With r²SCAN+rVV10, we obtain for a vacuum-separated ZrO2 (001) slab containing 6 cation planes and constructed from the non-centrosymmetric orthorhombic structure (space group Pca2_1) (polar axis [001], 1×2 slab with 2 OH⁻ added to the positively poled face and 2 H⁺ to the negatively poled face, 2 Zr replaced by Dy and 1 O removed per 53 Å² cell, Dy in the outermost cation layer of the negatively poled face) (remark: not checked against measurements) an average effective coordination number of Dy of 5.35, an average nearest-neighbor bond length of Dy of 2.234 Å, an average Bader effective charge of Dy of 2.12 e, a shortest interatomic distance d(Dy–Dy) of 5.24 Å, a closest Dy-to-O-vacancy distance of 1.94 Å and an average change in host bond vectors far from the dopant sites of 0.01 Å.
Calculations on the 6-cation-layer rutile (P42/mnm) TiO2(110) slab in vacuum ((2×1) surface supercell, unpassivated, 2 Dy_Ti + 1 V_O per 38 Å², dopants in the top cation layer) with r²SCAN+rVV10 (remark: not checked against measurements; includes a lasting rearrangement of the host) yield an average effective coordination number of Dy of 6.25, an average nearest-neighbor bond length of Dy of 2.285 Å, an average Bader effective charge of Dy of 2.12 e, a shortest interatomic distance d(Dy–Dy) of 3.17 Å, a closest Dy-to-O-vacancy distance of 1.46 Å and an average change in host bond vectors far from the dopant sites of 0.03 Å.